Calculated properties

orthorhombic LaGaO₃ (Pnma), (100) facet, 5.5 Å thick film | GGA-PBEsol | surface formation energy 1.1 J m-2